{"compound": "Y2Ge5", "space_group": "Pmmn", "system": "(100) slab, 9.7 Å film", "method": "DFT (r2SCAN)", "surface energy [J/m²]": 1.0}
{"compound": "CaCo2SiP", "space_group": "I4mm", "system": "(100) surface, 5.7 Å film", "method": "hybrid DFT (HSE06)", "remark": "doubtful: it includes the strain energy of another functional's geometry", "surface energy [J/m²]": 1.8}
{"compound": "TaW4Mo5", "space_group": "P4/mmm", "system": "(101) slab, 12.4 Å film", "method": "DFT (PBEsol)", "surface energy [J/m²]": 3.8}
{"compound": "NpIr2Si2", "space_group": "P4/nmm", "system": "(100) surface, 4.1 Å film", "method": "PBEsol+SOC", "remark": "not the ground state; doubtful: the run may have ended in a false, metastable or unconverged electronic or spin state", "surface energy [J/m²]": 1.9}